[DD-r2SCAN] monoclinic hafnium oxide (P21/c, no. 14), V_O–W_Hf complex, ground-state structure at each charge state q (remark: the supercell may bias an open shell's anisotropy; not checked against measurements): P_min (q = 0), lowest principal value of the elastic dipole tensor Pij (P > 0 for expansion) = -7.1 eV, median of the three elastic dipole tensor eigenvalues for the defect with charge 0 (positive when the crystal tends to expand) = -4.5 eV, largest principal value of the elastic dipole tensor in charge state 0 (positive for lattice expansion) = -3.8 eV
[HSE] 4H-SiC (P63mc), N on C's site next to interstitial O, in its lowest form at each charge (remark: not checked against measurements): lowest eigenvalue of the elastic dipole tensor in charge state +1, with the Fermi level at the VBM (positive for lattice expansion) = -4.0 eV, P2 (principal elastic dipole components ordered P1 ≤ P2 ≤ P3, positive = expansive), q = +1, EF = E_VBM = 4.2 eV, largest eigenvalue of the defect force-dipole tensor at charge +1, with the Fermi level at the valence band edge (positive when the defect expands the lattice) = 29.4 eV